Formula	System	Method	Remark	Result
amorphous InGaZnO₄	O atom (bonded to 1 In, 2 Ga and 1 Zn at 1.84 to 2.25 Å), defect-free quenched configuration #1	r2SCAN	such values missed their lab check; a learned potential made the glass	¹⁷O quadrupolar coupling constant C_Q -3.41 MHz; quadrupolar asymmetry parameter η_Q 0.65
amorphous 1:2:1 indium-gallium-zinc oxide	O atom (bonded to 2 In and 1 Ga; 3.58 Å from the defect) at an O vacancy holding one H (charge -1; as H on metal; the missing O was bonded to 1 In and 2 Ga; nearest metals In at 1.6 Å, Ga at 1.7 Å, Ga at 2.0 Å, Zn at 3.4 Å and In at 3.8 Å)	HSE06 on r2SCAN geometries	such values missed their lab check; a learned potential made the glass; metals trap two of the electrons, and in HSE06 such forms are almost never as stable as charge +1	¹⁷O quadrupolar coupling constant C_Q 5.24 MHz